HfZrAuIn [P4mm] / r2SCAN / partial DOS of Hf 5d states at E_F per eV and Hf atom 1.00 / partial DOS of Zr 4d states at E_F per eV and Zr atom 1.08 / partial DOS of Au 5d states at E_F per eV and Au atom 0.12 / partial DOS of In 5s states at E_F per eV and In atom 0.018 / partial DOS of In 5p states at E_F per eV and In atom 0.17
LaPd2Si2 [#139] / r2SCAN / interband imaginary permittivity ε″ at 3 eV 7.7 / interband imaginary permittivity ε″ at 5 eV 8.5
C12H26N2O10 [#2] / r2SCAN+rVV10 / C 2p orbital occupancy per atom 2.6 / carbon 2p band centre (filled states only, valence band top at zero) -4.87 eV / H 1s orbital occupancy per atom 0.6 / hydrogen 1s band centre (filled states only, valence band top at zero) -5.38 eV / O 2p orbital occupancy per atom 4.7 / oxygen 2p band centre (filled states only, valence band top at zero) -2.99 eV
delafossite YCuO2 [R-3m] / HSE06 / theoretical bandgap energy 3.9 eV [lab value: YCuO2 (phase not stated): optical gap 3.5 eV]
NbVWMo2 [P21/m] / r2SCAN / width of the hyperbolic region 0.00 eV / mean ε2 over 800–2500 nm (interband only, no Drude term) 41
CsPr(CO3)2 [#2] / r2SCAN / C44 24.4 GPa / C55 28.9 GPa / C66 16.7 GPa / C14 -7.6 GPa / C15 3.7 GPa / C16 0.7 GPa
Sr6As2NS [#14] / r2SCAN+rVV10 / S 3p orbital occupancy per atom 5.4 / sulfur 3p band centre (filled states only, Fermi level at zero) -4.18 eV
LiMgHgF6 [#15] / r2SCAN / volume 12 A^3/atom